Ga₃P₂Sb (space group P3m1), (112̄0) surface plane, t_film = 6.0 Å; DFT (PBEsol); valence band maximum below the vacuum level 5.1 eV
Ge₂Si (space group Pmn2₁), Ga-for-Ge substitution (next to 3 Ge and 1 Si), 1-in-16 replacement; LAK (remark: doubtful: it includes the strain energy of another functional's geometry); energy of substitution 0.4 eV
Ge₂Sb₂Te₅ (space group Cm), Bi-for-Sb substitution (site 1 of 2), 1-in-8 replacement; PET-MAD-S 1.6 (machine-learned potential); energy of substitution -0.3 eV
hexagonal close-packed Ag, (101̄0) surface plane, t_film = 7.5 Å; DFT (PBEsol) (remark: doubtful); N(E) within ~0.2 eV of E_F 0.277 states/eV per atom
ordered Mg₀.₅Cd₀.₅S (space group P4/mmm), (110) surface plane, t_film = 10.6 Å; DFT (PBEsol); E_vac − E_CBM 4.5 eV
LaCoNi4 (space group Cmmm); DFT (PBEsol) (remark: doubtful: the cell and its end members may not have kept one structure); E_mix (ref. LaNi₅ and LaCo₅, both P6/mmm) 12.55 meV per atom
In₂GaTe₃ (space group Immm), neutral Te antisite on the In site, 30-atom simulation cell, with respect to the elemental phases; DFT (r2SCAN); energy of formation 1.2 eV
AlNbO₄ (space group Cmmm); DFT (PBE); calculated band gap E_g 1.5 eV
ordered GaSe₀.₅S₀.₅ (space group P3m1), sheet, 3 monolayers; r2SCAN+D3(BJ) (remark: doubtful); E_vac − E_CBM 4.2 eV
HfZr3Se8 (space group P-3m1); GLLB-SC; electron effective mass m* 0.49 m0
PdNiGe (space group P4/nmm), (001) surface plane, t_film = 12.4 Å; SevenNet-l3i5 (machine-learned potential); surface energy σ 1.2 J m⁻²
TaNbMoP3 (space group R3); revPBE; N(E) within ~0.4 eV of E_F 0.380 states/eV per atom
Hf₂ZrC₃ (space group P3̄m1), (101̄0) surface plane, t_film = 11.4 Å; WC; work function 3.5 eV
Ni₃Fe (space group Pmmn), (100) surface plane, t_film = 8.0 Å; DFT (PBE); N(E) within ~0.2 eV of E_F 1.021 states/eV per atom; DOS spin polarization near E_F -68.36 %; largest local magnetic moment (spin contribution) 2.994 Bohr magnetons
Fe3CoB2 (space group Fmm2), (110) surface, 5.3 Å film; DFT (r2SCAN); N(E) within ~0.2 eV of E_F 0.492 states/eV per atom; DOS spin polarization near E_F -47.88 %; largest local magnetic moment (spin contribution) 2.746 Bohr magnetons
cubic perovskite RbMgF3 (space group Pm-3m), neutral Rb vacancy, 40-atom cell, from the pure elements; SevenNet-0 (machine-learned potential); energy of formation 4.9 eV